Simulation summary

formula, system, theory, remark, ⁷¹Ga quadrupolar coupling constant C_Q [MHz], quadrupolar asymmetry parameter η_Q
amorphous InGaZnO₄ cooled from the melt at 270 K/ps, "Ga atom (neighbours O at 1.88, 1.94, 2.02 and 2.05 Å; H at 1.59 Å; nearest metal Ga at 3.02 Å; 1.59 Å from the defect) at an O vacancy holding one H (charge -1; as H on metal; the missing O was bonded to 2 In and 2 Ga; nearest metals Ga at 1.8 Å, Ga at 2.3 Å, In at 2.5 Å, Zn at 3.4 Å and In at 3.5 Å)", LAK on r2SCAN geometries, "such values missed their lab check; a learned potential made the glass; the structure isn't a minimum in HSE06; it may ionize in a larger cell; metals trap two of the electrons, and in HSE06 such forms are almost never as stable as charge +1; includes a lasting rearrangement of the glass", -24.0, 0.20